Relaxed structures from a DFT study of the reaction SiCl3* → SiCl2* + Cl* (decomposition of an adsorbed fragment; the group's Cl moves to a surface Si atom that is two bonds from its site, and its Si atom bonds to a surface Si atom that is bonded to its site) at two neighbouring rebonded atoms at a step's foot (Si-SiCl3 and Si-Cl) on otherwise clean Si(001)-2×1 with rebonded SB steps

They can include metastable forms and reference structures, such as a clean host or a free molecule. Learned potentials proposed many of the starting structures, and made any amorphous part.

A slab (Cl4H64Si205), relaxed in r2SCAN+rVV10 with the first 128 atoms held:
273
Lattice="15.3748 0 0 0 30.7495 0 0 0 25" pbc="T T F"
H 1.922 0.789 6
H 5.766 0.789 6
H 9.609 0.789 6
H 13.453 0.789 6
H 1.922 3.055 6
H 5.766 3.055 6
H 9.609 3.055 6
H 13.453 3.055 6
H 1.922 4.633 6
H 5.766 4.633 6
H 9.609 4.633 6
H 13.453 4.633 6
H 1.922 6.899 6
H 5.766 6.899 6
H 9.609 6.899 6
H 13.453 6.899 6
H 1.922 8.476 6
H 5.766 8.476 6
H 9.609 8.476 6
H 13.453 8.476 6
H 1.922 10.742 6
H 5.766 10.742 6
H 9.609 10.742 6
H 13.453 10.742 6
H 1.922 12.32 6
H 5.766 12.32 6
H 9.609 12.32 6
H 13.453 12.32 6
H 1.922 14.586 6
H 5.766 14.586 6
H 9.609 14.586 6
H 13.453 14.586 6
H 1.922 16.164 6
H 5.766 16.164 6
H 9.609 16.164 6
H 13.453 16.164 6
H 1.922 18.43 6
H 5.766 18.43 6
H 9.609 18.43 6
H 13.453 18.43 6
H 1.922 20.007 6
H 5.766 20.007 6
H 9.609 20.007 6
H 13.453 20.007 6
H 1.922 22.273 6
H 5.766 22.273 6
H 9.609 22.273 6
H 13.453 22.273 6
H 1.922 23.851 6
H 5.766 23.851 6
H 9.609 23.851 6
H 13.453 23.851 6
H 1.922 26.117 6
H 5.766 26.117 6
H 9.609 26.117 6
H 13.453 26.117 6
H 1.922 27.695 6
H 5.766 27.695 6
H 9.609 27.695 6
H 13.453 27.695 6
H 1.922 29.961 6
H 5.766 29.961 6
H 9.609 29.961 6
H 13.453 29.961 6
Si 1.922 1.922 6.968
Si 5.766 1.922 6.968
Si 9.609 1.922 6.968
Si 13.453 1.922 6.968
Si 1.922 5.766 6.968
Si 5.766 5.766 6.968
Si 9.609 5.766 6.968
Si 13.453 5.766 6.968
Si 1.922 9.609 6.968
Si 5.766 9.609 6.968
Si 9.609 9.609 6.968
Si 13.453 9.609 6.968
Si 1.922 13.453 6.968
Si 5.766 13.453 6.968
Si 9.609 13.453 6.968
Si 13.453 13.453 6.968
Si 1.922 17.297 6.968
Si 5.766 17.297 6.968
Si 9.609 17.297 6.968
Si 13.453 17.297 6.968
Si 1.922 21.14 6.968
Si 5.766 21.14 6.968
Si 9.609 21.14 6.968
Si 13.453 21.14 6.968
Si 1.922 24.984 6.968
Si 5.766 24.984 6.968
Si 9.609 24.984 6.968
Si 13.453 24.984 6.968
Si 1.922 28.828 6.968
Si 5.766 28.828 6.968
Si 9.609 28.828 6.968
Si 13.453 28.828 6.968
Si 0 1.922 8.327
Si 3.844 1.922 8.327
Si 7.687 1.922 8.327
Si 11.531 1.922 8.327
Si 0 5.766 8.327
Si 3.844 5.766 8.327
Si 7.687 5.766 8.327
Si 11.531 5.766 8.327
Si 0 9.609 8.327
Si 3.844 9.609 8.327
Si 7.687 9.609 8.327
Si 11.531 9.609 8.327
Si 0 13.453 8.327
Si 3.844 13.453 8.327
Si 7.687 13.453 8.327
Si 11.531 13.453 8.327
Si 0 17.297 8.327
Si 3.844 17.297 8.327
Si 7.687 17.297 8.327
Si 11.531 17.297 8.327
Si 0 21.14 8.327
Si 3.844 21.14 8.327
Si 7.687 21.14 8.327
Si 11.531 21.14 8.327
Si 0 24.984 8.327
Si 3.844 24.984 8.327
Si 7.687 24.984 8.327
Si 11.531 24.984 8.327
Si 0 28.828 8.327
Si 3.844 28.828 8.327
Si 7.687 28.828 8.327
Si 11.531 28.828 8.327
Si 0.003 3.834 9.614
Si 7.685 3.836 9.616
Si 11.531 3.849 9.624
Si 3.856 3.853 9.632
Si 3.827 11.531 9.591
Si 7.696 11.531 9.591
Si 11.527 11.515 9.636
Si 15.368 11.514 9.642
Si 0.014 26.907 9.618
Si 3.891 26.922 9.618
Si 7.702 26.906 9.618
Si 11.581 26.922 9.618
Si 3.858 15.38 9.669
Si 7.671 15.381 9.67
Si 11.548 15.375 9.678
Si 15.351 15.377 9.679
Si 3.874 19.22 9.715
Si 7.66 19.218 9.712
Si 11.562 19.218 9.717
Si 15.345 19.217 9.713
Si 3.85 23.06 9.673
Si 7.647 23.063 9.668
Si 11.538 23.06 9.673
Si 15.334 23.063 9.668
Si 0.008 7.712 9.812
Si 3.835 7.707 9.779
Si 7.696 7.7 9.788
Si 11.523 7.721 9.799
Si -0.001 30.723 9.785
Si 3.832 30.731 9.784
Si 7.687 30.722 9.777
Si 11.539 30.731 9.784
Si 5.762 11.645 10.836
Si 1.922 3.84 10.943
Si 13.46 3.842 10.943
Si 9.603 3.863 10.934
Si 1.937 11.443 10.928
Si 9.583 11.433 10.923
Si 1.956 26.932 10.887
Si 9.645 26.925 10.885
Si 5.783 3.888 10.962
Si 13.445 11.557 10.968
Si 9.606 15.346 10.975
Si 1.921 15.352 10.97
Si 1.92 19.21 11.014
Si 9.608 19.204 11.016
Si 1.898 23.069 10.956
Si 9.587 23.065 10.956
Si 5.804 26.859 10.97
Si 13.492 26.862 10.972
Si 13.448 15.408 11.091
Si 5.764 15.453 11.06
Si 5.745 23.025 11.079
Si 13.433 23.021 11.08
Si 5.758 7.729 11.188
Si 13.447 7.751 11.24
Si 5.77 19.234 11.182
Si 13.457 19.218 11.188
Si 1.912 30.696 11.232
Si 5.761 30.655 11.203
Si 9.611 30.664 11.205
Si 13.458 30.684 11.231
Si 1.942 7.742 11.268
Si 9.601 7.73 11.262
Si 1.92 13.368 12.191
Si 9.6 13.354 12.189
Si 1.929 25.036 12.205
Si 9.618 25.031 12.206
Si 5.756 9.879 12.285
Si 5.766 13.483 12.289
Si 1.919 17.256 12.324
Si 9.603 17.25 12.329
Si 1.903 21.168 12.304
Si 9.59 21.164 12.304
Si 5.789 1.97 12.406
Si 9.585 1.975 12.407
Si 9.681 5.656 12.447
Si 13.437 13.441 12.364
Si 5.739 24.979 12.358
Si 13.429 24.978 12.358
Si 1.802 2.005 12.463
Si 13.569 2 12.461
Si 2.029 5.67 12.469
Si 5.717 5.696 12.489
Si 13.357 5.682 12.462
Si 13.447 9.828 12.55
Si 2.003 28.633 12.541
Si 9.696 28.622 12.54
Si 1.976 9.793 12.637
Si 9.533 9.781 12.624
Si 5.76 17.283 12.563
Si 13.444 17.26 12.574
Si 5.775 21.187 12.564
Si 13.463 21.179 12.565
Si 5.658 28.612 12.555
Si 13.35 28.619 12.556
Si 3.814 2.929 13.19
Si 11.563 2.935 13.191
Si 0.002 4.778 13.203
Si 7.683 27.725 13.345
Si 15.371 27.725 13.348
Si 3.821 13.09 13.535
Si 7.702 13.065 13.544
Si 7.685 2.685 13.567
Si 7.714 5.08 13.612
Si 0.045 13.051 13.582
Si 11.461 13.057 13.59
Si 0.043 25.274 13.574
Si 7.73 25.273 13.572
Si 3.804 25.476 13.615
Si 11.493 25.474 13.615
Si 0.011 10.582 13.731
Si 4.003 10.629 13.717
Si 7.502 10.589 13.742
Si 11.495 10.566 13.751
Si 0.098 17.163 13.827
Si 3.74 17.177 13.828
Si 7.777 17.167 13.826
Si 11.417 17.16 13.84
Si 3.734 21.275 13.79
Si 11.422 21.27 13.791
Si 0.111 21.375 13.829
Si 7.798 21.372 13.828
Si 15.372 2.546 13.92
Si 3.862 5.139 13.887
Si 11.521 5.149 13.879
Si 3.812 27.977 13.992
Si 11.506 27.975 13.991
Si 2.889 23.46 14.423
Si 10.579 23.457 14.423
Si 0.806 15.027 14.7
Si 3.101 15.04 14.74
Si 8.431 15.03 14.73
Si 10.725 15.031 14.747
Si 0.793 19.264 14.727
Si 8.465 19.263 14.741
Si 3.062 19.236 14.834
Si 10.736 19.229 14.825
Si 0.661 23.427 15.048
Si 8.351 23.425 15.043
Si 5.723 10.13 15.317
Cl 7.859 5.638 15.606
Cl 11.53 9.899 15.717
Cl 5.596 8.134 15.799
Cl 5.743 11.236 17.059

A slab (Cl4H64Si205), relaxed in r2SCAN+rVV10 with the first 128 atoms held:
273
Lattice="15.3748 0 0 0 30.7495 0 0 0 25" pbc="T T F"
H 1.922 0.789 6
H 5.766 0.789 6
H 9.609 0.789 6
H 13.453 0.789 6
H 1.922 3.055 6
H 5.766 3.055 6
H 9.609 3.055 6
H 13.453 3.055 6
H 1.922 4.633 6
H 5.766 4.633 6
H 9.609 4.633 6
H 13.453 4.633 6
H 1.922 6.899 6
H 5.766 6.899 6
H 9.609 6.899 6
H 13.453 6.899 6
H 1.922 8.476 6
H 5.766 8.476 6
H 9.609 8.476 6
H 13.453 8.476 6
H 1.922 10.742 6
H 5.766 10.742 6
H 9.609 10.742 6
H 13.453 10.742 6
H 1.922 12.32 6
H 5.766 12.32 6
H 9.609 12.32 6
H 13.453 12.32 6
H 1.922 14.586 6
H 5.766 14.586 6
H 9.609 14.586 6
H 13.453 14.586 6
H 1.922 16.164 6
H 5.766 16.164 6
H 9.609 16.164 6
H 13.453 16.164 6
H 1.922 18.43 6
H 5.766 18.43 6
H 9.609 18.43 6
H 13.453 18.43 6
H 1.922 20.007 6
H 5.766 20.007 6
H 9.609 20.007 6
H 13.453 20.007 6
H 1.922 22.273 6
H 5.766 22.273 6
H 9.609 22.273 6
H 13.453 22.273 6
H 1.922 23.851 6
H 5.766 23.851 6
H 9.609 23.851 6
H 13.453 23.851 6
H 1.922 26.117 6
H 5.766 26.117 6
H 9.609 26.117 6
H 13.453 26.117 6
H 1.922 27.695 6
H 5.766 27.695 6
H 9.609 27.695 6
H 13.453 27.695 6
H 1.922 29.961 6
H 5.766 29.961 6
H 9.609 29.961 6
H 13.453 29.961 6
Si 1.922 1.922 6.968
Si 5.766 1.922 6.968
Si 9.609 1.922 6.968
Si 13.453 1.922 6.968
Si 1.922 5.766 6.968
Si 5.766 5.766 6.968
Si 9.609 5.766 6.968
Si 13.453 5.766 6.968
Si 1.922 9.609 6.968
Si 5.766 9.609 6.968
Si 9.609 9.609 6.968
Si 13.453 9.609 6.968
Si 1.922 13.453 6.968
Si 5.766 13.453 6.968
Si 9.609 13.453 6.968
Si 13.453 13.453 6.968
Si 1.922 17.297 6.968
Si 5.766 17.297 6.968
Si 9.609 17.297 6.968
Si 13.453 17.297 6.968
Si 1.922 21.14 6.968
Si 5.766 21.14 6.968
Si 9.609 21.14 6.968
Si 13.453 21.14 6.968
Si 1.922 24.984 6.968
Si 5.766 24.984 6.968
Si 9.609 24.984 6.968
Si 13.453 24.984 6.968
Si 1.922 28.828 6.968
Si 5.766 28.828 6.968
Si 9.609 28.828 6.968
Si 13.453 28.828 6.968
Si 0 1.922 8.327
Si 3.844 1.922 8.327
Si 7.687 1.922 8.327
Si 11.531 1.922 8.327
Si 0 5.766 8.327
Si 3.844 5.766 8.327
Si 7.687 5.766 8.327
Si 11.531 5.766 8.327
Si 0 9.609 8.327
Si 3.844 9.609 8.327
Si 7.687 9.609 8.327
Si 11.531 9.609 8.327
Si 0 13.453 8.327
Si 3.844 13.453 8.327
Si 7.687 13.453 8.327
Si 11.531 13.453 8.327
Si 0 17.297 8.327
Si 3.844 17.297 8.327
Si 7.687 17.297 8.327
Si 11.531 17.297 8.327
Si 0 21.14 8.327
Si 3.844 21.14 8.327
Si 7.687 21.14 8.327
Si 11.531 21.14 8.327
Si 0 24.984 8.327
Si 3.844 24.984 8.327
Si 7.687 24.984 8.327
Si 11.531 24.984 8.327
Si 0 28.828 8.327
Si 3.844 28.828 8.327
Si 7.687 28.828 8.327
Si 11.531 28.828 8.327
Si 7.684 3.834 9.617
Si 15.372 3.833 9.615
Si 3.842 3.854 9.617
Si 11.529 3.854 9.616
Si 0 11.513 9.642
Si 3.828 11.531 9.589
Si 7.7 11.533 9.594
Si 11.531 11.518 9.639
Si 0.013 26.906 9.618
Si 3.892 26.922 9.619
Si 7.7 26.907 9.618
Si 11.578 26.922 9.62
Si 3.857 15.378 9.667
Si 7.666 15.379 9.667
Si 11.559 15.375 9.672
Si 15.36 15.375 9.677
Si 3.874 19.219 9.714
Si 7.66 19.216 9.713
Si 11.562 19.216 9.719
Si 15.346 19.215 9.714
Si 3.85 23.06 9.673
Si 7.648 23.062 9.669
Si 11.536 23.059 9.675
Si 15.333 23.062 9.669
Si 0.007 7.712 9.812
Si 3.833 7.707 9.776
Si 7.697 7.698 9.785
Si 11.525 7.72 9.8
Si 3.841 30.735 9.793
Si 7.686 30.722 9.783
Si 11.527 30.735 9.794
Si 15.372 30.722 9.784
Si 5.761 11.649 10.833
Si 1.919 3.835 10.938
Si 5.762 3.85 10.945
Si 9.606 3.842 10.94
Si 13.45 3.842 10.94
Si 1.944 11.436 10.931
Si 9.589 11.451 10.932
Si 1.956 26.93 10.887
Si 9.641 26.932 10.888
Si 13.452 11.556 10.966
Si 1.927 15.343 10.976
Si 9.611 15.352 10.953
Si 1.921 19.204 11.015
Si 9.609 19.199 11.02
Si 1.898 23.066 10.956
Si 9.586 23.064 10.962
Si 5.804 26.863 10.972
Si 13.49 26.859 10.973
Si 5.758 15.447 11.058
Si 13.458 15.407 11.085
Si 5.746 23.025 11.079
Si 13.432 23.017 11.081
Si 5.761 7.733 11.178
Si 13.446 7.751 11.246
Si 5.769 19.23 11.179
Si 13.458 19.213 11.189
Si 1.911 30.691 11.227
Si 5.769 30.684 11.226
Si 9.599 30.697 11.23
Si 13.455 30.682 11.227
Si 1.942 7.736 11.268
Si 9.6 7.738 11.261
Si 1.936 13.356 12.199
Si 9.601 13.381 12.19
Si 1.929 25.033 12.205
Si 9.62 25.034 12.205
Si 5.769 9.883 12.279
Si 5.769 13.479 12.291
Si 1.923 17.25 12.327
Si 9.603 17.24 12.319
Si 1.903 21.163 12.303
Si 9.594 21.158 12.312
Si 13.453 13.443 12.356
Si 5.741 24.979 12.358
Si 13.427 24.975 12.359
Si 1.809 1.999 12.455
Si 5.868 2 12.451
Si 9.497 2.007 12.46
Si 13.552 1.998 12.454
Si 2.03 5.662 12.464
Si 5.658 5.695 12.464
Si 9.713 5.67 12.466
Si 13.345 5.679 12.463
Si 2.002 28.631 12.54
Si 9.69 28.635 12.542
Si 1.986 9.784 12.639
Si 9.546 9.793 12.623
Si 13.456 9.834 12.554
Si 5.761 17.278 12.556
Si 13.45 17.251 12.572
Si 5.774 21.183 12.561
Si 13.464 21.173 12.566
Si 5.664 28.621 12.556
Si 13.351 28.618 12.556
Si 3.84 2.89 13.184
Si 11.527 2.898 13.193
Si 7.679 4.786 13.197
Si 15.372 4.777 13.195
Si 15.371 27.722 13.348
Si 7.684 27.726 13.351
Si 0.057 13.056 13.584
Si 3.835 13.067 13.551
Si 7.708 13.093 13.552
Si 11.474 13.078 13.58
Si 0.042 25.27 13.573
Si 7.732 25.268 13.572
Si 3.804 25.475 13.615
Si 11.49 25.463 13.616
Si 0.022 10.586 13.735
Si 4.023 10.593 13.736
Si 7.526 10.617 13.722
Si 11.503 10.586 13.749
Si 7.778 17.125 13.805
Si 11.418 17.117 13.828
Si 0.102 17.153 13.828
Si 3.746 17.171 13.829
Si 11.426 21.244 13.798
Si 3.735 21.271 13.79
Si 0.113 21.367 13.829
Si 7.794 21.353 13.83
Si 15.368 2.547 13.903
Si 7.678 2.555 13.907
Si 3.846 5.111 13.906
Si 11.531 5.124 13.913
Si 3.815 27.977 13.986
Si 11.504 27.971 13.984
Si 10.588 23.437 14.426
Si 2.89 23.457 14.422
Si 0.806 15.024 14.728
Si 3.102 15.031 14.731
Si 8.484 19.225 14.69
Si 0.79 19.255 14.733
Si 10.778 15.003 14.843
Si 3.059 19.23 14.828
Si 10.744 19.189 14.818
Si 8.365 15.005 14.888
Si 0.663 23.421 15.046
Si 8.361 23.41 15.025
Si 5.791 10.024 15.28
Cl 5.824 7.965 15.524
Cl 11.53 9.931 15.72
Cl 7.657 15.017 16.841
Cl 5.791 10.897 17.144

A slab (Cl4H64Si205, net moment 2 μB), relaxed in r2SCAN+rVV10 with the first 128 atoms held:
273
Lattice="15.3748 0 0 0 30.7495 0 0 0 25" pbc="T T F"
H 1.922 0.789 6
H 5.766 0.789 6
H 9.609 0.789 6
H 13.453 0.789 6
H 1.922 3.055 6
H 5.766 3.055 6
H 9.609 3.055 6
H 13.453 3.055 6
H 1.922 4.633 6
H 5.766 4.633 6
H 9.609 4.633 6
H 13.453 4.633 6
H 1.922 6.899 6
H 5.766 6.899 6
H 9.609 6.899 6
H 13.453 6.899 6
H 1.922 8.476 6
H 5.766 8.476 6
H 9.609 8.476 6
H 13.453 8.476 6
H 1.922 10.742 6
H 5.766 10.742 6
H 9.609 10.742 6
H 13.453 10.742 6
H 1.922 12.32 6
H 5.766 12.32 6
H 9.609 12.32 6
H 13.453 12.32 6
H 1.922 14.586 6
H 5.766 14.586 6
H 9.609 14.586 6
H 13.453 14.586 6
H 1.922 16.164 6
H 5.766 16.164 6
H 9.609 16.164 6
H 13.453 16.164 6
H 1.922 18.43 6
H 5.766 18.43 6
H 9.609 18.43 6
H 13.453 18.43 6
H 1.922 20.007 6
H 5.766 20.007 6
H 9.609 20.007 6
H 13.453 20.007 6
H 1.922 22.273 6
H 5.766 22.273 6
H 9.609 22.273 6
H 13.453 22.273 6
H 1.922 23.851 6
H 5.766 23.851 6
H 9.609 23.851 6
H 13.453 23.851 6
H 1.922 26.117 6
H 5.766 26.117 6
H 9.609 26.117 6
H 13.453 26.117 6
H 1.922 27.695 6
H 5.766 27.695 6
H 9.609 27.695 6
H 13.453 27.695 6
H 1.922 29.961 6
H 5.766 29.961 6
H 9.609 29.961 6
H 13.453 29.961 6
Si 1.922 1.922 6.968
Si 5.766 1.922 6.968
Si 9.609 1.922 6.968
Si 13.453 1.922 6.968
Si 1.922 5.766 6.968
Si 5.766 5.766 6.968
Si 9.609 5.766 6.968
Si 13.453 5.766 6.968
Si 1.922 9.609 6.968
Si 5.766 9.609 6.968
Si 9.609 9.609 6.968
Si 13.453 9.609 6.968
Si 1.922 13.453 6.968
Si 5.766 13.453 6.968
Si 9.609 13.453 6.968
Si 13.453 13.453 6.968
Si 1.922 17.297 6.968
Si 5.766 17.297 6.968
Si 9.609 17.297 6.968
Si 13.453 17.297 6.968
Si 1.922 21.14 6.968
Si 5.766 21.14 6.968
Si 9.609 21.14 6.968
Si 13.453 21.14 6.968
Si 1.922 24.984 6.968
Si 5.766 24.984 6.968
Si 9.609 24.984 6.968
Si 13.453 24.984 6.968
Si 1.922 28.828 6.968
Si 5.766 28.828 6.968
Si 9.609 28.828 6.968
Si 13.453 28.828 6.968
Si 0 1.922 8.327
Si 3.844 1.922 8.327
Si 7.687 1.922 8.327
Si 11.531 1.922 8.327
Si 0 5.766 8.327
Si 3.844 5.766 8.327
Si 7.687 5.766 8.327
Si 11.531 5.766 8.327
Si 0 9.609 8.327
Si 3.844 9.609 8.327
Si 7.687 9.609 8.327
Si 11.531 9.609 8.327
Si 0 13.453 8.327
Si 3.844 13.453 8.327
Si 7.687 13.453 8.327
Si 11.531 13.453 8.327
Si 0 17.297 8.327
Si 3.844 17.297 8.327
Si 7.687 17.297 8.327
Si 11.531 17.297 8.327
Si 0 21.14 8.327
Si 3.844 21.14 8.327
Si 7.687 21.14 8.327
Si 11.531 21.14 8.327
Si 0 24.984 8.327
Si 3.844 24.984 8.327
Si 7.687 24.984 8.327
Si 11.531 24.984 8.327
Si 0 28.828 8.327
Si 3.844 28.828 8.327
Si 7.687 28.828 8.327
Si 11.531 28.828 8.327
Si -0.001 3.833 9.616
Si 7.686 3.832 9.615
Si 3.841 3.852 9.616
Si 11.53 3.853 9.616
Si 3.899 11.526 9.635
Si 7.675 11.523 9.636
Si 11.518 11.525 9.635
Si 15.352 11.53 9.608
Si 0.018 26.907 9.617
Si 3.894 26.922 9.618
Si 7.704 26.906 9.618
Si 11.584 26.922 9.617
Si 3.858 15.378 9.675
Si 7.657 15.374 9.688
Si 11.543 15.376 9.682
Si 15.35 15.374 9.684
Si 3.878 19.221 9.715
Si 7.661 19.22 9.711
Si 11.576 19.226 9.707
Si 15.359 19.221 9.708
Si 3.851 23.062 9.671
Si 7.648 23.064 9.667
Si 11.543 23.063 9.67
Si 15.339 23.064 9.666
Si 3.82 7.698 9.759
Si 7.681 7.695 9.788
Si 11.543 7.7 9.763
Si 15.369 7.697 9.787
Si -0.001 30.723 9.783
Si 3.841 30.735 9.793
Si 7.685 30.722 9.784
Si 11.529 30.736 9.793
Si 1.927 11.487 10.843
Si 1.92 3.837 10.941
Si 5.763 3.827 10.938
Si 9.608 3.826 10.937
Si 13.451 3.842 10.941
Si 9.585 11.468 10.944
Si 13.442 11.584 10.946
Si 9.592 23.082 10.948
Si 1.96 26.933 10.887
Si 9.65 26.935 10.884
Si 5.806 11.552 11.03
Si 1.922 15.35 10.978
Si 9.602 15.352 10.989
Si 1.928 19.208 11.017
Si 9.624 19.236 10.994
Si 1.902 23.07 10.958
Si 5.806 26.864 10.971
Si 13.497 26.868 10.969
Si 5.747 15.408 11.098
Si 13.44 15.415 11.094
Si 5.745 23.03 11.076
Si 13.44 23.033 11.075
Si 1.914 7.718 11.218
Si 5.72 7.7 11.188
Si 9.637 7.682 11.189
Si 13.447 7.74 11.222
Si 5.771 19.228 11.183
Si 13.473 19.239 11.171
Si 1.912 30.695 11.227
Si 5.768 30.681 11.227
Si 9.6 30.694 11.227
Si 13.457 30.685 11.225
Si 1.93 13.358 12.186
Si 1.933 25.038 12.206
Si 9.62 25.043 12.207
Si 9.578 13.379 12.264
Si 1.928 17.254 12.33
Si 9.613 17.294 12.302
Si 1.911 21.168 12.305
Si 9.6 21.188 12.297
Si 13.417 13.45 12.374
Si 5.76 13.462 12.419
Si 5.744 24.984 12.357
Si 13.435 24.987 12.356
Si 1.811 2.001 12.458
Si 5.866 1.992 12.457
Si 9.499 1.998 12.46
Si 13.555 1.998 12.454
Si 2.025 5.67 12.46
Si 5.647 5.665 12.45
Si 9.719 5.655 12.452
Si 13.343 5.681 12.461
Si 5.713 9.719 12.515
Si 9.609 9.698 12.499
Si 1.882 9.803 12.457
Si 13.46 9.836 12.49
Si 13.467 17.289 12.547
Si 2.004 28.635 12.539
Si 9.693 28.637 12.536
Si 5.773 17.279 12.572
Si 5.78 21.193 12.56
Si 13.476 21.194 12.556
Si 5.661 28.623 12.553
Si 13.352 28.625 12.552
Si 3.84 2.894 13.19
Si 11.528 2.895 13.19
Si 7.681 4.784 13.184
Si 15.369 4.781 13.192
Si 7.684 27.735 13.342
Si 15.373 27.729 13.347
Si 3.772 13.016 13.611
Si 0.043 13.06 13.561
Si 0.047 25.277 13.575
Si 7.732 25.293 13.572
Si 3.808 25.478 13.615
Si 11.503 25.502 13.611
Si 3.773 10.492 13.702
Si 11.521 10.48 13.708
Si 0.003 10.586 13.684
Si 11.468 13.031 13.656
Si 7.74 13.554 13.72
Si 7.661 9.759 13.82
Si 0.101 17.162 13.823
Si 3.747 17.162 13.838
Si 7.812 17.282 13.816
Si 11.448 17.258 13.798
Si 3.742 21.276 13.792
Si 11.438 21.32 13.779
Si 0.119 21.376 13.828
Si 7.805 21.439 13.813
Si 7.681 2.554 13.904
Si 15.369 2.552 13.905
Si 3.84 5.12 13.91
Si 11.529 5.121 13.91
Si 3.816 27.979 13.986
Si 11.506 27.993 13.986
Si 2.892 23.462 14.422
Si 10.58 23.498 14.417
Si 10.569 15.12 14.491
Si 0.756 15.026 14.742
Si 3.046 15.021 14.722
Si 0.786 19.261 14.732
Si 8.46 19.358 14.738
Si 3.054 19.23 14.816
Si 10.741 19.298 14.827
Si 0.665 23.428 15.048
Si 7.665 11.694 15.125
Si 8.359 15.36 15.106
Si 8.351 23.465 15.065
Cl 3.57 9.612 15.572
Cl 11.72 9.6 15.576
Cl 5.982 11.906 16.301
Cl 9.257 11.769 16.433
